At the HSE06 level, a missing O atom near the interface of noncrystalline SiO2 with the β-Ga2O3(-201) surface (2.9 Å into the β-Ga2O3 from interface 1, at a site bonded to 4 Ga) (remark: one site in one model) shows a net spin moment (charge state +1) of 1 μB, a shortest distance across the vacancy, Ga-Ga (charge state +1) of 3.29 Å and a largest Hirshfeld spin of one atom, on Ga (charge state +1) of 0.39 μB. At the HSE06 level, interstitial H near the interface of Hf0.5Zr0.5O2/SiO2 on Si(001) (0.7 Å into the amorphous SiO2 from interface 2, the first interface of SiO2 with Hf0.5Zr0.5O2, bonded to 1 O at charge +1, bonded to 1 Hf at charge -1) (remark: one site in one model; its depth differs with its charge) shows a net spin moment (charge state -1) of 0.00 μB, a length of the H atom's shortest bond, to Hf (charge state -1) of 1.820 Å and an intrinsic atomic orbital (IAO) charge of the H atom (charge state -1) of -0.28 e. At the HSE06 level, C_i near SiO2/4H-SiC on the polar (0001) and (0001̄) faces (model 3) (4.8 Å into the amorphous SiO2 from interface 1, the Si face, (0001), of 4H-SiC against SiO2, bonded to 1 O + 1 Si at charge +2, bonded to 1 O + 2 Si at charge -2) (remark: one site in one model; the defect moves or rebonds away from this site; its depth differs with its charge) shows a net spin moment (charge state +2) of 0.00 μB, a length of the C atom's shortest bond, to O (charge state +2) of 1.109 Å and an intrinsic atomic orbital (IAO) charge of the C atom (charge state +2) of 0.34 e. At the HSE06 level, an N dangling bond (backed by two Si) with added H near the interface of SiO2 on Si3N4 (model 2) (1.6 Å into the amorphous Si3N4 from interface 2) (remark: one site in one model) shows a net spin moment (charge state 0) of 0.00 μB. At the HSE06 level, an interstitial H defect in the near-interface region of a HfO2/SiO2/Si0.75Ge0.25(001) stack with the Si0.75Ge0.25 strained to match Si (1.3 Å into the amorphous SiO2 from interface 1, the upper (001) face of Si0.75Ge0.25 against SiO2, bonded to 1 Si at charge +1, bonded to 1 Si at charge -1) (remark: one site in one model) shows a net spin moment (charge state -1) of 0.00 μB, a length of the H atom's shortest bond, to Si (charge state -1) of 1.464 Å and an intrinsic atomic orbital (IAO) charge of the H atom (charge state -1) of -0.18 e. At the HSE06 level, V_O near the m-ZrO2(001)/a-SiO2 interface (0.6 Å into the amorphous SiO2 from interface 2, at a site bonded to 1 Si + 1 Zr) (remark: one site in one model) shows a net spin moment (charge state +2) of 0.00 μB and a shortest distance across the vacancy, Si-Zr (charge state +2) of 3.85 Å. At the HSE06 level, a regular Hf atom (as a self-trapping site) near the interface of HfO2/nitrided SiO2 on Si(001) (0.5 Å into the amorphous SiO2 from interface 3, the second interface of SiO2 with HfO2, at a site bonded to 2 N + 3 O) (remark: one site in one model) shows a net spin moment (charge state 0) of 0.00 μB. At the HSE06 level, a Ge vacancy defect near the (001) Ge/GeO2 interface (2.1 Å into the Ge from interface 1, at a site bonded to 4 Ge) (remark: one site in one model; its rebonding leaves an atom further out short of a bond) shows a net spin moment (charge state -4) of 0.00 μB and a shortest distance across the vacancy, Ge-Ge (charge state -4) of 2.97 Å. At the HSE06 level, O interstitial near the Si(001) interface with SiO2 (0.4 Å into the Si from interface 1, bonded to 2 Si at charge +2, bonded to 2 Si at charge -2) (remark: one site in one model; its rebonding leaves an atom further out short of a bond) shows a net spin moment (charge state -1) of 1 μB, a length of the O atom's shortest bond, to Si (charge state -1) of 1.592 Å, an intrinsic atomic orbital (IAO) charge of the O atom (charge state -1) of -0.93 e and a largest Hirshfeld spin of one atom, on Si (charge state -1) of 0.51 μB. At the rev-vdW-DF2 on r2SCAN+rVV10 geometries level, one N atom on an unsupported h-BN monolayer with a 21.8° misorientation tilt boundary of five- and seven-membered rings bearing B–B bonds (the relaxed defect's two sides differ, and one is called the upper, where it lands from below) shows a net spin moment of 1 μB. According to HSE06, an In-vacancy defect close to the Al2O3-on-In0.5Ga0.5As(001) interface (In0.5Ga0.5As termination: As) (5.4 Å into the In0.5Ga0.5As from interface 2, the lower As-terminated (001) face of In0.5Ga0.5As against Al2O3, at a site bonded to 4 As) (remark: one site in one model) has a net spin moment (charge state -3) of 0.00 μB and a shortest distance across the vacancy, As-As (charge state -3) of 3.39 Å. According to HSE06, an O vacancy with added 2 H near the interface of SiO2 on Si0.75Ge0.25(001) strained to Si (0.3 Å into the Si0.75Ge0.25 from interface 1) (remark: one site in one model) has a net spin moment (charge state +1) of 1 μB and a largest Hirshfeld spin of one atom, on Si (charge state +1) of 0.47 μB. At the HSE06 level, V_O + F near the interface of m-HfO2(001) on amorphous SiO2 (0.5 Å into the monoclinic HfO2 from interface 2) (remark: one site in one model) shows a net spin moment (charge state 0) of 1 μB, a length of the F atom's shortest bond, to Hf (charge state 0) of 2.057 Å, an intrinsic atomic orbital (IAO) charge of the F atom (charge state 0) of -0.49 e and a largest Hirshfeld spin of one atom, on Si (charge state 0) of 0.61 μB. According to HSE06, aluminum vacancy near the Al2O3/Al0.25Ga0.75N(0001) interface (6.0 Å into the Al0.25Ga0.75N from interface 1, the Ga face, (0001), of Al0.25Ga0.75N against Al2O3, at a site bonded to 4 N) (remark: one site in one model) has a net spin moment (charge state -2) of 1 μB, a shortest distance across the vacancy, N-N (charge state -2) of 3.41 Å and a largest Hirshfeld spin of one atom, on N (charge state -2) of 0.74 μB. At the HSE06 level, O_i point defect near the interface of a-HfO2 on a-InGaZnO4 (0.8 Å into the amorphous HfO2 from interface 2, bonded to 1 Hf + 1 In + 1 O at charge 0, bonded to 3 Hf + 1 In at charge -2) (remark: one site in one model) shows a net spin moment (charge state -2) of 0.00 μB, a length of the O atom's shortest bond, to In (charge state -2) of 2.106 Å and an intrinsic atomic orbital (IAO) charge of the O atom (charge state -2) of -0.78 e. According to HSE06, H_i point defect near the interface of a-La2O3 on a-HfO2 (3.8 Å into the amorphous HfO2 from interface 1, bonded to 1 O at charge +1, bonded to 2 Hf + 2 La at charge -1) (remark: one site in one model; its depth differs with its charge) has a net spin moment (charge state +1) of 0.00 μB, a length of the H atom's shortest bond, to O (charge state +1) of 0.983 Å and an intrinsic atomic orbital (IAO) charge of the H atom (charge state +1) of 0.35 e.